DFT results

bare Ru(0001), MoO2Cl2 adsorbed on a full inhibitor layer of butanethiol (bound by BuSH → C4H9S* + ½ H2; 5.7 per nm²), 1.57 nm² cell | transition-state theory on r2SCAN+rVV10 (remark: not checked against measurements; it binds more strongly between the inhibitors; rates may be too high at low temperature; with estimated vibrations) | molecular desorption activation energy from the local Arrhenius slope at 400 °C: 0.50 eV | log10 A (s⁻¹), molecular desorption, 400 °C: 16.4 | log10 of the molecular desorption rate constant in s⁻¹ at 250 °C: 11.6 | log10 of the molecular desorption rate constant in s⁻¹ at 400 °C: 12.7
amorphous Si3N4 with 4.3 NH2 and 4.3 NH per nm², MoO2Br2 adsorbed on a full inhibitor layer of acetylacetone (enol) (bound by Hacac + NH2* → C5H7O2* + NH3; 3.4 per nm²), 1.16 nm² cell | transition-state theory on rev-vdW-DF2//r2SCAN+rVV10 (remark: not checked against measurements; one patch of a glass that a learned potential made; the slab has a lower form; with estimated vibrations) | molecular desorption activation energy from the local Arrhenius slope at 400 °C: 0.78 eV | log10 of the molecular desorption rate constant in s⁻¹ at 250 °C: 9.7 | log10 of the molecular desorption rate constant in s⁻¹ at 400 °C: 11.4 | log10 of the molecular desorption rate constant in s⁻¹ at 550 °C: 12.4
amorphous SiO2 with 4.1 OH per nm², methanesulfonic acid adsorbed, 1.45 nm² cell | transition-state theory on HSE06-D3(BJ)//r2SCAN+rVV10 (remark: not checked against measurements; one patch of a glass that a learned potential made; the slab has a lower form) | molecular desorption activation energy from the local Arrhenius slope at 250 °C: 1.24 eV | log10 of the molecular desorption rate constant in s⁻¹ at 150 °C: 3.4 | log10 of the molecular desorption rate constant in s⁻¹ at 250 °C: 6.2 | log10 of the molecular desorption rate constant in s⁻¹ at 350 °C: 8.1 | log10 of the molecular desorption rate constant in s⁻¹ at 450 °C: 9.5
amorphous HfO2 with 6.7 OH per nm², (cyclopentadienyl)tris(dimethylamido)zirconium adsorbed, 1.19 nm² cell | transition-state theory on HSE06-D3(BJ)//r2SCAN+rVV10 (remark: not checked against measurements; includes a rearrangement of the surface; one patch of a glass that a learned potential made) | molecular desorption activation energy from the local Arrhenius slope at 250 °C: 1.63 eV | log10 of the molecular desorption rate constant in s⁻¹ at 150 °C: 2.9 | log10 of the molecular desorption rate constant in s⁻¹ at 250 °C: 6.6 | log10 of the molecular desorption rate constant in s⁻¹ at 350 °C: 9.2 | log10 of the molecular desorption rate constant in s⁻¹ at 450 °C: 11.0
amorphous Al$_2$O$_3$ film surface with an areal OH density of 7.2/nm², dicarbonyl(methylcyclopentadienyl)(nitrosyl)molybdenum adsorbed on a full inhibitor layer of acetic acid (bound by AcOH + OH* → C2H3O2* + H2O; 5.4 per nm²), 1.11 nm² surface unit cell | transition-state theory on r2SCAN+rVV10 (remark: not checked against measurements; one patch of a glass that a learned potential made; the reference layer relaxed to a lower form; the slab has a lower form; with estimated vibrations) | molecular desorption activation energy from the local Arrhenius slope at 250 °C: 0.59 eV | log10 A (s⁻¹), molecular desorption, 250 °C: 17.9 | log10 of the molecular desorption rate constant in s⁻¹ at 150 °C: 10.8 | log10 of the molecular desorption rate constant in s⁻¹ at 250 °C: 12.2 | log10 of the molecular desorption rate constant in s⁻¹ at 350 °C: 13.1
NiSi(010) (bare, space group Pnma, shortest axis b), MoCl5 adsorbed on a full inhibitor layer of aniline (bound by aniline → C6H6N* + H*; 2.7 per nm²), 1.13 nm² surface unit cell | transition-state theory on r2SCAN+rVV10 (remark: not checked against measurements; the slab has a lower form; with estimated vibrations) | molecular desorption activation energy from the local Arrhenius slope at 400 °C: 2.52 eV | log10 A (s⁻¹), molecular desorption, 400 °C: 17.5 | log10 of the molecular desorption rate constant in s⁻¹ at 250 °C: -6.8 | log10 of the molecular desorption rate constant in s⁻¹ at 400 °C: -1.3 | log10 of the molecular desorption rate constant in s⁻¹ at 550 °C: 2.1
hydroxylated m-ZrO$_2$(-111) with 4.5 bridging OH/nm², HfCl4 adsorbed on a full inhibitor layer of butanal (bound by butanal + H* → C4H9O*; 3.0 per nm²), less one molecule per cell,, 1.33 nm² surface unit cell | transition-state theory on ωB97M-V//r2SCAN+rVV10 (remark: not checked against measurements; with estimated vibrations) | molecular desorption activation energy from the local Arrhenius slope at 250 °C: 3.16 eV | log10 of the molecular desorption rate constant in s⁻¹ at 150 °C: -20.4 | log10 of the molecular desorption rate constant in s⁻¹ at 250 °C: -13.2 | log10 of the molecular desorption rate constant in s⁻¹ at 350 °C: -8.3
bare W(110) surface, HfCl4 adsorbed on a full inhibitor layer of 1,2,4-triazole (bound by triazole → C2H3N3*; 2.7 per nm²), 1.48 nm² surface unit cell | transition-state theory on optB88-vdW//r2SCAN+rVV10 (remark: not checked against measurements; with estimated vibrations) | molecular desorption activation energy from the local Arrhenius slope at 250 °C: 1.65 eV | log10 of the molecular desorption rate constant in s⁻¹ at 150 °C: -1.4 | log10 of the molecular desorption rate constant in s⁻¹ at 250 °C: 2.4 | log10 of the molecular desorption rate constant in s⁻¹ at 350 °C: 4.9
amorphous Ta$_2$O$_5$ film surface with an areal OH density of 4.7/nm², HfCl4 adsorbed on a full inhibitor layer of butylphosphonic acid (bound by BuPO3H2 + OH* → PC4H10O3* + H2O; 4.7 per nm²), 1.27 nm² surface unit cell | transition-state theory on ωB97M-V//r2SCAN+rVV10 (remark: not checked against measurements; one patch of a glass that a learned potential made; the slab has a lower form; with estimated vibrations) | molecular desorption activation energy from the local Arrhenius slope at 250 °C: 0.46 eV | log10 of the molecular desorption rate constant in s⁻¹ at 150 °C: 11.0 | log10 of the molecular desorption rate constant in s⁻¹ at 250 °C: 12.1 | log10 of the molecular desorption rate constant in s⁻¹ at 350 °C: 12.8
clean TiN(100) surface, bis(ethylcyclopentadienyl)ruthenium adsorbed on a full inhibitor layer of thiophene (bound by thiophene → C4H3S* + ½ H2; 3.9 per nm²), less one molecule per cell,, 1.78 nm² surface unit cell | transition-state theory on rev-vdW-DF2//r2SCAN+rVV10 (remark: not checked against measurements; with estimated vibrations) | molecular desorption activation energy from the local Arrhenius slope at 250 °C: 0.89 eV | log10 of the molecular desorption rate constant in s⁻¹ at 150 °C: 7.6 | log10 of the molecular desorption rate constant in s⁻¹ at 250 °C: 9.7 | log10 of the molecular desorption rate constant in s⁻¹ at 350 °C: 11.0
bare Pt(111) surface, MoO2Cl2 adsorbed on a full inhibitor layer of trimethoxy(propyl)silane (bound by Si(nPr)(OMe)3 → SiC6H15O3* + ½ H2; 1.8 per nm²), 1.67 nm² surface unit cell | transition-state theory on r2SCAN+rVV10 (remark: not checked against measurements; with estimated vibrations) | molecular desorption activation energy from the local Arrhenius slope at 400 °C: 0.44 eV | log10 A (s⁻¹), molecular desorption, 400 °C: 16.4 | log10 of the molecular desorption rate constant in s⁻¹ at 250 °C: 12.1 | log10 of the molecular desorption rate constant in s⁻¹ at 400 °C: 13.1
bare Co(0001) surface, HfCl4 adsorbed on a full inhibitor layer of 3-hexyne (bound by hexyne → C6H9* + ½ H2; 3.4 per nm²), less one molecule per cell,, 1.47 nm² surface unit cell | transition-state theory on optB88-vdW//r2SCAN+rVV10 (remark: not checked against measurements; with estimated vibrations) | molecular desorption activation energy from the local Arrhenius slope at 250 °C: 0.66 eV | log10 of the molecular desorption rate constant in s⁻¹ at 150 °C: 8.6 | log10 of the molecular desorption rate constant in s⁻¹ at 250 °C: 10.1 | log10 of the molecular desorption rate constant in s⁻¹ at 350 °C: 11.1
bare Mo(110), Mo(CO)6 adsorbed on a full inhibitor layer of hexanethiol (bound by HexSH → C6H13* + S* + ½ H2; 2.6 per nm²), 1.54 nm² cell | transition-state theory on r2SCAN+rVV10 (remark: not checked against measurements; with estimated vibrations) | molecular desorption activation energy from the local Arrhenius slope at 250 °C: 0.50 eV | log10 A (s⁻¹), molecular desorption, 250 °C: 16.4 | log10 of the molecular desorption rate constant in s⁻¹ at 150 °C: 10.4 | log10 of the molecular desorption rate constant in s⁻¹ at 250 °C: 11.6 | log10 of the molecular desorption rate constant in s⁻¹ at 350 °C: 12.4
amorphous TiO$_2$ film surface with an areal OH density of 4.1/nm², tricarbonyl(trimethylenemethane)ruthenium adsorbed on a full inhibitor layer of butylphosphonic acid (bound by BuPO3H2 + OH* → PC4H10O3* + H2O; 3.4 per nm²), 1.46 nm² surface unit cell | transition-state theory on optB88-vdW//r2SCAN+rVV10 (remark: not checked against measurements; one patch of a glass that a learned potential made; with estimated vibrations) | molecular desorption activation energy from the local Arrhenius slope at 250 °C: 0.84 eV | log10 of the molecular desorption rate constant in s⁻¹ at 150 °C: 7.6 | log10 of the molecular desorption rate constant in s⁻¹ at 250 °C: 9.5 | log10 of the molecular desorption rate constant in s⁻¹ at 350 °C: 10.8
clean p(2×2)-reconstructed Si$_{0.5}$Ge$_{0.5}$(100) surface with asymmetric dimers, PCl3 adsorbed, 1.22 nm² surface unit cell | transition-state theory on rev-vdW-DF2//r2SCAN+rVV10 (remark: not checked against measurements; one random arrangement of the alloy) | molecular desorption activation energy from the local Arrhenius slope at 250 °C: 0.75 eV | log10 of the molecular desorption rate constant in s⁻¹ at 150 °C: 7.9 | log10 of the molecular desorption rate constant in s⁻¹ at 250 °C: 9.6 | log10 of the molecular desorption rate constant in s⁻¹ at 350 °C: 10.8 | log10 of the molecular desorption rate constant in s⁻¹ at 450 °C: 11.6